Simulation summary

NiSO4 (nickel sulfate) (Cmcm) (evaluated at temperature T = 300 K) was studied in r2SCAN+U, where its a-axis κph within one 100 nm crystallite equals 9.5 W/m·K, its b-axis κph within one 100 nm crystallite equals 5.8 W/m·K and its phonon thermal conductivity in the c direction inside one 100 nm grain equals 6.8 W/m·K.
Within r2SCAN, K2PtS2 (Immm) (evaluated at temperature T = 300 K) is found to have an a-axis κph within one 100 nm crystallite of 6.3 W/m·K, a b-axis κph within one 100 nm crystallite of 1.2 W/m·K and a phonon thermal conductivity in the c direction inside one 100 nm grain of 1.3 W/m·K.
Within r2SCAN, SrRuVO6 (P3) (evaluated at temperature T = 600 K) is found to have an a-axis κph within one 100 nm crystallite of 2.5 W/m·K, a b-axis κph within one 100 nm crystallite of 2.5 W/m·K and a phonon thermal conductivity in the c direction inside one 100 nm grain of 1.4 W/m·K.
Ba2HgS3 (Pnma) (evaluated at temperature T = 300 K) was studied in r2SCAN+rVV10, where its a-axis κph within one 100 nm crystallite equals 0.84 W/m·K, its b-axis κph within one 100 nm crystallite equals 1.4 W/m·K and its phonon thermal conductivity in the c direction inside one 100 nm grain equals 0.73 W/m·K.
ordered ZrSe1.5S0.5 (Pmn2_1) (evaluated at temperature T = 300 K) was studied in r2SCAN+rVV10, where its a-axis κph within one 100 nm crystallite equals 5.7 W/m·K, its b-axis κph within one 100 nm crystallite equals 4.9 W/m·K and its phonon thermal conductivity in the c direction inside one 100 nm grain equals 0.86 W/m·K.
Sr6CdSn(BO3)6 (R-3) (at 300 K) was studied in r2SCAN, where its a-axis κph within one 100 nm crystallite equals 1.4 W/m·K, its b-axis κph within one 100 nm crystallite equals 1.4 W/m·K and its phonon thermal conductivity in the c direction inside one 100 nm grain equals 1.7 W/m·K.
LaMgCuP2 (P3m1) (at 300 K) was studied in r2SCAN, where its a-axis κph within one 100 nm crystallite equals 2.1 W/m·K, its b-axis κph within one 100 nm crystallite equals 2.1 W/m·K and its phonon thermal conductivity in the c direction inside one 100 nm grain equals 0.96 W/m·K.
monoclinic copper(II) fluoride (evaluated at temperature T = 300 K) was studied in r2SCAN, where its a-axis κph within one 100 nm crystallite equals 4.2 W/m·K, its b-axis κph within one 100 nm crystallite equals 5.1 W/m·K and its phonon thermal conductivity in the c direction inside one 100 nm grain equals 8.7 W/m·K.
Y2MoO5 (Pnma) (evaluated at temperature T = 600 K) was studied in r2SCAN+U, where its a-axis κph within one 100 nm crystallite equals 2.9 W/m·K, its b-axis κph within one 100 nm crystallite equals 4.3 W/m·K and its phonon thermal conductivity in the c direction inside one 100 nm grain equals 3.1 W/m·K.
Within r2SCAN, Ta3Ge (P4_2/n) (evaluated at temperature T = 600 K) (remark: metallic, and in good metals electrons carry most of the heat; the lattice part leaves out scattering by electrons, so may be too high) is found to have an a-axis κph within one 100 nm crystallite of 2.3 W/m·K, a b-axis κph within one 100 nm crystallite of 2.3 W/m·K and a phonon thermal conductivity in the c direction inside one 100 nm grain of 3.0 W/m·K.
PtGeSeS2 (C2/m) (evaluated at temperature T = 600 K) was studied in r2SCAN+rVV10, where its a-axis κph within one 100 nm crystallite equals 0.65 W/m·K, its b-axis κph within one 100 nm crystallite equals 14 W/m·K and its phonon thermal conductivity in the c direction inside one 100 nm grain equals 0.56 W/m·K.
GeSbSe (Pnna) (evaluated at temperature T = 300 K) was studied in r2SCAN+rVV10, where its a-axis κph within one 100 nm crystallite equals 1.5 W/m·K, its b-axis κph within one 100 nm crystallite equals 1.8 W/m·K and its phonon thermal conductivity in the c direction inside one 100 nm grain equals 0.29 W/m·K.